Calculated properties

crystal, symmetry, system, functional, quadrupole coupling constant C_Q(²⁷Al) [MHz], Voronoi atomic spin population ρ [electrons]
α-aluminum oxide, -, "(Zn_{Al} + v_{Al}) complex, charge -2, spin 1, about C1 symmetry, nucleus: Al with 6 O at 1.83 to 1.99 Å, 1.92 Å from the atom with the most spin", r2SCAN on HSE06 geometries, 3.19, -0.006
wurtzite AlN, P63mc, "Zn on Al's site next to Zn on Al's site, charge +1, spin 3/2, about Cs symmetry, nucleus: Al with 4 N at 1.86 to 1.89 Å, 1.89 Å from the atom with the most spin", PBEsol on HSE06 geometries, -4.06, 0.002